[RPBE//rev-vdW-DF2] O*-assisted transformation of Ru(acac)3* into Ru(CH₃C(O)CHC(CH₂)O)(acac)2* and OH* on Ru(0001), acac: acetylacetonate (remark: this method puts whole depositions too far uphill; an adsorbed state has a lower form, perhaps behind a barrier; close to its periodic image, so may depend on the cell's size): reaction energy (each species adsorbed separately) = 0.24 eV
[optB88-vdW//r²SCAN+rVV10] amorphous SiO₂ with a methylated surface, used as a model of SiOCH, having 2.8 Si-CH₃ and 1.4 OH per square nanometer, reaction Ru(dmbd)(CO)3 → Ru(dmbd)(CO)2* + CO (Ru(dmbd)(CO)3 = tricarbonyl(2,3-dimethylbutadiene)ruthenium) at a full inhibitor layer of bis(dimethylamino)dimethylsilane (bound by SiMe2(NMe2)2 + H* → SiC4H12N* + C2H7N; 0.7 per nm²), 1.45 nm² supercell (remark: not checked against measurements; a spectator ligand has slipped on or left its metal; one patch of a glass that a learned potential made; the slab may have a lower form): reaction energy (from the separated reactants to the separated products) = 2.06 eV
[r²SCAN+rVV10] otherwise unpassivated Si(001)-(2×1), reaction Si2H5* → SiH(SiH3)* + H* (decomposition of an adsorbed fragment; the group's H moves to a surface Si atom that is two bonds from its site, and its Si atom bonds to a surface Si atom that is two bonds from its site) at the two atoms of one dimer (Si-Si2H5 and Si-H), 2.36 nm² surface cell (remark: not checked against measurements; a bare dimer is flat rather than buckled in some state): reaction energy (to the product, at the best site found) = -0.80 eV
[rev-vdW-DF2] the reaction MoNF4* + H* → MoNF3* + HF* on Mo/N-terminated β-Mo2N(001) (remark: this method puts whole depositions too far uphill): reaction energy (each species adsorbed separately) = 0.86 eV
[RPBE//rev-vdW-DF2] Al–amidinate cleavage in adsorbed [MeC(NMe)2]AlI yielding surface-bound AlI and MeC(NMe)2 fragments on Al/Ir-terminated IrAl(110), Me-amd: N,N'-dimethylacetamidinate (remark: this method puts whole depositions too far uphill): reaction energy (each species adsorbed separately) = 0.64 eV
[optB88-vdW//rev-vdW-DF2] CH₂C(CH₂)NH* → CH₂C(CH₂)N* + H* on Cu(111) (remark: not checked against measurements): reaction energy (each species adsorbed separately) = 0.72 eV
[RPBE//rev-vdW-DF2] decomposition of surface-bound CH₃NC(CH₃)NCH₂ to CH₃NC(CH₃)NCH* and H* on Ru/Si-terminated CsCl-type RuSi (110) (remark: not checked against measurements): reaction energy (each species adsorbed separately) = 0.71 eV
[ωB97M-V//r²SCAN+rVV10] (0001) surface of β-Si₃N₄ with 6.0 NH₂ nm⁻² and 6.0 NH nm⁻², etch step (*N)2SiF2 + H2O(g) → (*N)SiF2(OH) + *NH (H2O breaking the Si-N back bond; once the site has reacted with 1 HF; the site also has a dative bond to *NH2), 1.50 nm² surface cell (remark: not checked against measurements; other bonds change too): reaction energy (from the separated reactants to the product, at the best site found) = -1.25 eV
[rev-vdW-DF2] reaction Co(iPr-amd)* + H* → Co* + HiPr-amd* on Co/Si-terminated CoSi(100), HiPr-amd: N,N'-diisopropylacetamidine, iPr-amd: N,N'-diisopropylacetamidinate (remark: this method puts whole depositions too far uphill): reaction energy (each species adsorbed separately) = 0.68 eV
[r²SCAN+rVV10//rev-vdW-DF2] dissociation of adsorbed CHNH into adsorbed CH and NH on the Al-terminated Al₃Ti(110) surface (remark: not checked against measurements): reaction energy (each species adsorbed separately) = -1.26 eV
[optB88-vdW//rev-vdW-DF2] Al(CH₃)₃(a) + MoCl₅(a) → Al(CH₃)₃Cl(a) + MoCl₄(a) on a Mo(110) surface (remark: this method puts whole depositions too far uphill; a pose with a barely broken bond is lower): reaction energy (each species adsorbed separately) = -0.38 eV
[r²SCAN+rVV10//rev-vdW-DF2] CH₃CH₂CH₃* → CH₃CH₂CH₂* + H* on Ir(111) (remark: not checked against measurements): reaction energy (each species adsorbed separately) = -0.20 eV
[r²SCAN+rVV10//rev-vdW-DF2] CH₃N(CH₃)CH₂CHN(CH₃)CH₃* → CH₃N(CH₃)CH₂CN(CH₃)CH₃* + H* on Ni(111) (remark: not checked against measurements): reaction energy (each species adsorbed separately) = -0.26 eV
[r²SCAN+rVV10] bare W(110), reaction MoOCl4 → MoOCl3* + Cl* at a full inhibitor layer of trimethoxy(propyl)silane (bound by Si(nPr)(OMe)3 → SiC5H13O2* + CH2O* + ½ H2; 2.0 per nm²), 1.48 nm² cell (remark: not checked against measurements; a product has no bond to the surface, and might desorb; the inhibitors move aside, over an unknown barrier): reaction energy (from the separated reactants to the adsorbed products) = -2.93 eV
[rev-vdW-DF2] splitting of surface-bound Ta(CH₃O)₂(NH) into surface-bound Ta(CH₃O)(NH) and CH₃O on the nitrogen-terminated (101̄1) face of the epsilon phase of TaN (remark: this method puts whole depositions too far uphill): reaction energy (each species adsorbed separately) = 0.16 eV
[optB88-vdW//rev-vdW-DF2] BHOC(CF₃)(CHC(CF₃)(O))* → hfac* + BH* on Rh(111), hfac: hexafluoroacetylacetonate (remark: not checked against measurements): reaction energy (each species adsorbed separately) = 0.63 eV
[rev-vdW-DF2//r²SCAN+rVV10] AlN(0001), with NH2 on three in four of the top Al atoms and NH3 on the rest, reaction Ru(acac)2(CO)2 → Ru(acac)2(CO)* + CO (Ru(acac)2(CO)2 = bis(acetylacetonato)dicarbonylruthenium), 1.00 nm² cell (remark: not checked against measurements; the polar slab has an unscreened field): reaction energy (from the separated reactants to the adsorbed products) = 0.33 eV, reaction energy (from the separated reactants to the separated products) = 0.54 eV, desorption energy of the gaseous product = 0.20 eV
[PBE0-D3(BJ) on r²SCAN+rVV10 geometries] HfO₂ (amorphous), reaction Hf-O + CH3OH → Hf-OCH3 + H-O of one molecule with one Hf-O bond, search over bonds of this kind, lowest result (remark: the same calculation in r2SCAN+rVV10 missed its lab check on reaction energies; a learned potential made the glass; the search is unsure in glasses with a metal; the attacked bond doesn't fully break): reaction energy (from the free gas and the empty glass, negative if favourable) = -0.39 eV
[rev-vdW-DF2] the reaction SiClI2* → SiI2* + Cl* on Ni/Si-terminated NiSi(111) (remark: not checked against measurements; the surface itself rearranges; a bond is so stretched that an adsorbate may be little more than its pieces): reaction energy (each species adsorbed separately) = -0.70 eV
[r²SCAN+rVV10] a-SiCN:H with 39 at.% H (modeled as Si₃₆N₂₂C₂₈H₅₄), reaction Si-H + HF → Si-F + H2 of one molecule with one Si-H bond, a single 1.49 Å bond taken as typical, Si under attack has 1 Si–H and 3 Si–C bonds, leaving H is bonded to 1 Si (remark: this method missed its lab check on reaction energies; the glass is a bond-switching model): reaction energy (from the free gas and the empty glass, with the by-product removed to the gas, negative if favourable) = -1.51 eV
[r²SCAN+rVV10] hydroxylated m-ZrO₂(1̄11) surface (4.5 bridging OH/nm²), reaction MoCl5 → MoCl4* + Cl* at a full inhibitor layer of acetic acid (bound by AcOH + OH* → C2H3O2* + H2O; 4.5 per nm²), less one molecule per cell,, 1.33 nm² supercell (remark: not checked against measurements): reaction energy (from the separated reactants to the adsorbed products) = -0.80 eV
[optB88-vdW//rev-vdW-DF2] CH₂C(CH₂)N(ads) → CH₂C(CH)N(ads) + H(ads) on Si-terminated TaSi₂(101̄2) (remark: not checked against measurements): reaction energy (each species adsorbed separately) = 0.13 eV
[PBE0-D3(BJ) on r²SCAN+rVV10 geometries] porous organosilicate glass (SiCOH) with two methyl groups to three Si (modelled as Si27C18O45H54), reaction Si-O + HCl → Si-Cl + H-O of one molecule with one Si-O bond, at one 1.61 Å bond picked as typical, with the attacked Si bonded to 4 O, and the leaving O to 2 Si at an angle of 149° to the bond (remark: the same calculation in r2SCAN+rVV10 missed its lab check on reaction energies; the glass is a bond-switching model): reaction energy (from the free gas and the empty glass, negative if favourable) = 0.61 eV
[r²SCAN on r²SCAN+rVV10 geometries] amorphous MgSiO3, reaction Si-O + H2O → Si-OH + H-O of one molecule with one Si-O bond, at one 1.71 Å bond picked for a low product, with the attacked Si bonded to 4 O, and the leaving O to 2 Si and 1 Mg at angles of 112° and 112° to the bond (remark: the same calculation in r2SCAN+rVV10 missed its lab check on reaction energies; a learned potential made the glass; other bonds change too; the search is unsure in glasses with a metal; counted from a lower form of the glass): reaction energy (from the free gas and the empty glass, negative if favourable) = -0.75 eV